Calculated properties

formula	space group	functional	bulk modulus [GPa]
PtAu4Ag	Cmc21	PET-OMAD-S (machine-learned potential)	169